DFT results

DD-PBE0 run on O-vacancy defect in low-density a-InGaZnO4 (5.24 g cm⁻³), simulation cell of 168 atoms, sample ID 6 (remark: a learned potential made the glass; not checked against measurements; corrected for the glass's own relaxation) finished: long-range migration barrier from the deepest site (charge +2) = 1.94 eV